Simulation summary

Formula & Space group & Case & Functional & Remark & Result \\
\hline
a CuInP2S6-type monolayer of CuInP2Se6 & - & at -1% biaxial strain, uniform polarization reversal at fixed lattice, starting with the dipole pointing up, s is the path length over all atoms & r2SCAN+rVV10 & not checked against measurements & height of the mobile cation above the layer's middle at s = 0.28 Å 1.03 angstrom; height of the mobile cation above the layer's middle at s = 0.55 Å 0.77 angstrom; height of the mobile cation above the layer's middle at s = 0.83 Å 0.51 angstrom; height of the mobile cation above the layer's middle at s = 1.1 Å 0.27 angstrom; height of the mobile cation above the layer's middle at s = 1.39 Å 0.00 angstrom \\
slab of Ge(111) whose top-layer atoms are each capped with one H & - & etch step (*Ge)SiHF2 + HF(g) + H2O(g) → *GeH + H2O(g) + SiHF3(g) (HF breaking the last Si-Ge back bond, with H2O as the proton's relay), lateral cell size: 1.25 nm² & HSE06-D3(BJ)//r2SCAN+rVV10 & its k-points omit Γ, so the gap may be too wide & calculated thin-slab energy gap before the reaction step, taking surface states into account 1.82 eV; highest occupied level of the slab relative to the vacuum level before reaction -5.07 eV; E$_{LUMO}$ − E$_{vac}$ of the slab before reaction -3.26 eV \\
clean Al(100) surface after addition of 12.6 F/nm² & - & recoil ejection of Al from the surface, kick along the outward normal to the Al atom, which has 6 Al-F and 2 Al-Al bonds to the surface and lies 1.16 Å below the highest atom, 1.27 nm² cell at 0 K & r2SCAN+rVV10 on r2SCAN geometries & the same calculation in r2SCAN missed its lab check on differences between elements' cohesive energies & energy cost of removing a neutral aluminum atom with all atomic positions fixed 12.90 eV \\
NaCl & Fm$\bar{3}$m, no. 225 & cleavage along the (211) plane, both surfaces Na–Cl terminated, initial interplanar distance 1.14 Å at the cleavage plane & PBEsol on rescaled r2SCAN geometries & not checked against measurements; may depend on the slab's thickness & relaxed work of separation W$_{sep}$ in the 1×1 surface cell (both surfaces combined) 0.935 J/m² \\